{"formula": "Ni5InSi", "sg": "P4/mmm, no. 123", "xc": "DFT-r2SCAN", "L* (CIELAB colour)": 81, "a*": 0.00, "CIELAB b*": 10, "chroma C*": 10}
{"formula": "Ca2RuCu3Ge4", "sg": "P-4m2, no. 115", "xc": "DFT-r2SCAN", "L* (CIELAB colour)": 81, "a*": -1, "CIELAB b*": 12, "chroma C*": 12}
{"formula": "ZrCuGeSb", "sg": "P4/nmm, no. 129", "xc": "DFT-r2SCAN", "L* (CIELAB colour)": 76, "a*": -2, "CIELAB b*": 4, "chroma C*": 5}
{"formula": "SrMg2Zn3", "sg": "Cmcm, no. 63", "xc": "DFT-r2SCAN", "L* (CIELAB colour)": 88, "a*": -1, "CIELAB b*": 0.00, "chroma C*": 1}